{"compound": "wurtzite GaN", "space_group": "P6_3mc, no. 186", "system": "(Mn_Ga + As_N) complex, charge -1, spin 5/2, about C3v symmetry, nucleus: Ga with 4 N at 1.90 to 1.96 Å, 3.23 Å from the atom with the most spin, mean of 6 alike", "method": "DFT-HSE06", "remark": "the isotropic part lacks core polarization", "isotropic ⁶⁹Ga hyperfine coupling a [MHz]": 12.2, "axial ⁶⁹Ga hyperfine coupling b (A∥ = a + 2b) [MHz]": 0.66}